First-principles data

1. Ba8Sb4OH2 in I4/mmm, neutral H vacancy, 30-atom cell: HSE calculated widest gap near the Fermi level 0.527 eV, calculated gap between filled and empty levels 0.470 eV, net spin moment of the cell 1 μB, largest spin moment on one atom 0.088 μB